Calculated properties

Compound; Space group; System; Method; Remark; Result
ordered GaP₀.₂₅As₀.₇₅; P3m1, no. 156; neutral gallium vacancy defect (VGa) (site 4 of 8), 48-atom simulation cell, with respect to the elemental phases; r²SCAN+D3(BJ); doubtful: it includes the strain energy of another functional's geometry; defect formation enthalpy ΔH_f 4.8 eV
ordered In₀.₇₅Ga₀.₂₅As₀.₆₂₅Sb₀.₃₇₅; Pm, no. 6; -; SG4; -; computed electronic gap between occupied and empty levels 0.000 eV